Calculated properties

ordered Ga0.8Al0.2P0.6As0.4 (space group F222) by HSE06 → computed band gap 2.2 eV
PdTaZn2 (space group P4/mmm) by GGA-PBEsol → computed band gap 0.0 eV